formula	space group	theory	result
Li$_{2}$CuPdCl$_{6}$	P1	r²SCAN	average electron effective mass 5.10 m₀
NaAgPdCl$_{6}$	P4$_{2}$nm	r²SCAN	average electron effective mass 0.91 m₀
Gd$_{2}$W$_{4}$O$_{15}$	P$\bar{1}$	r2SCAN shifted to the HSE06 gap	real part of the refractive index at 589 nm with the electric field 34° off the a axis 2.00; refractive index (589 nm, 30° from c) 2.02; 589 nm refractive index along an indicatrix axis inclined at 50° to b 2.05
Ba2Sn8Bi	P-1	r²SCAN	elastic constant C$_{45}$ 3.3 GPa; elastic constant C$_{46}$ 3.2 GPa; elastic constant C$_{56}$ -2.1 GPa
Ti$_{3}$Ru$_{2}$Au	P4/mmm	r²SCAN	avg. Bader charge (Ti) 1.43 e; avg. Bader charge (Ru) -1.51 e; avg. Bader charge (Au) -1.27 e
MnPtO4	P21/c	r2SCAN+U	ΔE$_{hull}$ 6 meV atom⁻¹; mass density 8.70 g/cm3; formation enthalpy with spin-orbit coupling -1.289 eV per atom
La$_{16}$Ni$_{8}$O$_{33}$	I$\bar{4}$	HSE	computed E$_{g}$ (one spin channel) 4.31 eV
NiV$_{2}$O$_{6}$·4H$_{2}$O	C2/c	r2SCAN+U	magnetic moment 0.0 μB/atom